DFT results

According to hybrid DFT (HSE06), the (100) tetragonal RbNbAsO5Cl surface (space group P4/nmm) (6.7 Å thick film) has a calculated minimum direct band gap of 5.178 eV. At the DFT-PBEsol level, monoclinic Y3BiMo4N12 (space group C2) shows a me* of 1.22 m₀. At the hybrid DFT (HSE06) level, the (110) tetragonal PtGaAl4 surface (space group I4_1/amd) (8.4 Å thick film) shows an electron work function of 4.52 eV. At the r²SCAN+rVV10 level, rhombohedral BaCoF6 (space group R-3m) shows a max. atomic spin moment ms of 3.474 μ_B. At the DFT (r2SCAN) level, lead at the silicon position in alpha-Pt2Si (substitution level 1/8) shows a near-Fermi-level density of states (DOS, window half-width ≈ 0.4 eV) of 0.257 states/eV per atom. At the DFT-PBEsol level, the (10-10) hexagonal KSrSb surface (space group P6_3/mmc) (10.0 Å thick film) shows a surface energy γ of 0.88 J/m^2. According to DFT (r2SCAN), beryllium at the iridium position in hexagonal MoIr3 (space group P6_3/mmc) (substitution level 1/18) has a unit cell dimension a of 5.486 Å, a c-axis length of 4.372 Å, a doped-site bond distance d_avg, averaged over the 12 nearest neighbours of 2.706 Å and a relative change in mean atomic volume of -0.936 %. According to r²SCAN+D3(BJ), tungsten at the molybdenum position (next to 5 S and 1 Se) in triclinic Mo2V2S7Se (space group P1) (substitution level 1/4) has a unit cell dimension a of 3.183 Å, a lattice constant b of 5.530 Å, a c-axis length of 12.53 Å, a doped-site bond distance d_avg, averaged over the 6 nearest neighbours of 2.407 Å and a relative change in mean atomic volume of 0.155 %. According to r²SCAN-L, orthorhombic Ti3Ir (space group Immm) has a near-Fermi-level density of states (DOS, window half-width ≈ 0.2 eV) of 1.059 states/eV per atom and an average vF of 2.744 10⁵ m/s. At the AM05 level, cubic Sr3AlO (space group Pm-3m) shows a near-Fermi-level density of states (DOS, window half-width ≈ 0.4 eV) of 0.700 states/eV per atom. According to r²SCAN+rVV10, the (100) surface of Sc2MnRh3 (space group Cmmm) (8.7 Å film) has a surface energy γ of 2.20 J/m^2. At the HISS level, the (001) tetragonal SrIr4Ga2Ge4 surface (space group I-42m) (13.4 Å thick film) (remark: doubtful: it includes the strain energy of another functional's geometry) shows a surface energy γ of 2.04 J/m^2.